Computed values

Fe4CoPd (Pm, no. 6) by DFT (LDA) → magnetization M 2.04 μ_B/atom
orthorhombic yttrium orthochromite by RPBE+U (remark: not the ground state) → magnetization M 0.60 μ_B/atom
AuFeSe2 (R3m) by revPBE → magnetization M 0.98 μ_B/atom
MnNiF4 (Cmmm, no. 65), under biaxial strain of +2% in the (001) plane by PBE+U → magnetization M 0.50 μ_B/atom
TiCrCl6, ultrathin sheet by DFT-PBEsol → magnetization M 0.50 μ_B/atom
LiCo2O3 (C2/c, no. 15) by DFT-PBE → magnetization M 0.50 μ_B/atom
MnFe6Co (P4/mmm), -1.5% biaxial strain in the (001) plane, other dimensions held by DFT-PBEsol → magnetization M 2.02 μ_B/atom
Ni3Fe (R-3m, no. 166), under biaxial strain of +3% in the (0001) plane by DFT-PBE → magnetization M 1.14 μ_B/atom; vs experiment: unstrained Ni3Fe (Cu3Au type, Pm-3m): saturation moment per atom 1.2 μB (0 K, ordered state)
FeCo3 (Pmm2), +1% biaxial strain in the (001) plane, other dimensions held by TPSS → magnetization M 1.82 μ_B/atom
AgFeHf2F11 (C2/m, no. 12) by PBE+U → magnetization M 0.27 μ_B/atom
Ca3Ce3CdPb (R-3m, no. 166) by RPBE → magnetization M 0.49 μ_B/atom
Li4V3Mn3O12 (F222) by DFT-r2SCAN → magnetization M 0.73 μ_B/atom
BaCo2HfO6 (R-3c, no. 167) by DFT-r2SCAN → magnetization M 0.00 μ_B/atom
TiVO4 (P21/c), +0.5% biaxial strain in the (001) plane by DFT (LDA) → magnetization M 0.16 μ_B/atom
Fe3SSe2 (P4/nmm, no. 129) by rev-vdW-DF2 → magnetization M 0.01 μ_B/atom
NiAs2O6 (P-31m, no. 162), under biaxial strain of -1% in the (0001) plane by LDA+U → magnetization M 0.22 μ_B/atom
bismuth iron oxide (R3c, no. 161) by HSEsol → magnetization M 1.00 μ_B/atom; vs experiment: BiFeO3 (perovskite): saturation moment per atom 0.01 μB (in a saturating field, 5 K, weak ferromagnetism of canted antiferromagnet, epitaxial film, SQUID magnetometry)
Pb2RuSnO6 (P4/mmm, no. 123) by DFT-PBE → magnetization M 0.13 μ_B/atom
Fe4Pt (I4/mmm) by DFT (LDA) → magnetization M 2.15 μ_B/atom
Gd3Si2O8Cl (C2/c) by PBE+U → magnetization M 1.50 μ_B/atom
HfFe4As2 (P42/mnm, no. 136) by DFT-PBE → magnetization M 0.95 μ_B/atom
AlCo3 (P-6m2, no. 187) by DFT-r2SCAN → magnetization M 1.25 μ_B/atom
BiVS4 (P-6m2) by PBE+D3(BJ) → magnetization M 0.13 μ_B/atom
ScZrVMn (Pmmm, no. 47), under +2.25% shear between [100] and [010] by PW91 (remark: not the ground state) → magnetization M 1.03 μ_B/atom